transition-state theory on optB88-vdW//r2SCAN+rVV10 run on a-SiO2 with a surface OH coverage of 4.1 per nm², reaction O-[C5H10F3Si]* + HfCl4 → O-HfCl3* + [C5H10F3Si]Cl at a full inhibitor layer of (dimethylamino)dimethyl(3,3,3-trifluoropropyl)silane (bound by SiMe2(C2H4CF3)(NMe2) + H* → SiC5H10F3* + C2H7N; 2.1 per nm²), less one molecule per cell,, 1.45 nm² cell, gas at 10 Pa (remark: not checked against measurements; one patch of a glass that a learned potential made; the slab has a lower form; with estimated vibrations) finished: log10 of the rate constant of the reaction from the adsorbed state in s⁻¹ (250 °C) = 0.7
transition-state theory on optB88-vdW//r2SCAN+rVV10 run on amorphous MoO3, OH coverage 4.1 nm⁻² (native MoOx model), reaction O-H* + Mo(C6H6)2 → O-Mo(C6H6)(C6H6·H)*, 1.46 nm² cell, gas at 10 Pa (remark: r2SCAN+rVV10 missed its lab check on sticking probabilities; a higher saddle may lie on the way; a lower path may exist; a structure isn't fully relaxed; an unconfirmed saddle; an upper limit; one patch of a glass that a learned potential made; with estimated vibrations) finished: log10 of the rate constant of the reaction from the adsorbed state in s⁻¹ (250 °C) = 3.5
transition-state theory on optB88-vdW//r2SCAN+rVV10 run on a-HfO2 with a surface OH coverage of 6.7 per nm², reaction [C2H5O]* + Hf(MeCp)2Me(OMe) → Me* + [C2H5O]Hf(MeCp)2(OMe) (Hf(MeCp)2Me(OMe) = methoxo(methyl)bis(methylcyclopentadienyl)hafnium) at a full inhibitor layer of ethanol (bound by EtOH + OH* → C2H5O* + H2O; 5.9 per nm²), 1.19 nm² cell, gas at 10 Pa (remark: not checked against measurements; a higher saddle may lie on the way; one patch of a glass that a learned potential made; with estimated vibrations) finished: log10 of the rate constant of the reaction from the adsorbed state in s⁻¹ (250 °C) = -23.9
transition-state theory on optB88-vdW//r2SCAN+rVV10 run on clean Pt(111), reaction [C4H7O]* + Hf(NMe2)4 → NMe2* + [C4H7O]Hf(NMe2)3* (Hf(NMe2)4 = tetrakis(dimethylamido)hafnium) at a full inhibitor layer of butanal (bound by butanal → C4H7O* + ½ H2; 5.4 per nm²), 1.67 nm² cell, gas at 10 Pa (remark: not checked against measurements; a structure isn't fully relaxed; from a constrained structure, not a true saddle; the reference layer relaxed to a lower form; with estimated vibrations) finished: log10 of the rate constant of the reaction from the adsorbed state in s⁻¹ (250 °C) = -22.1